Simulation summary

formula & space group & system & functional & remark & equilibrium activation energy of diffusion by Hf vacancies, from its most stable site (Hf-rich) [eV] & equilibrium activation energy of diffusion by Hf vacancies, from its most stable site (N-rich) [eV] \\
\hline
HfN & Fm-3m & dissolved Ru, rich limits set by the pure elements or spontaneous vacancies, ignoring other compounds & optB86b-vdW on r2SCAN geometries & the same calculation in r2SCAN missed its lab check; this route is in doubt & 4.49 & 2.72 \\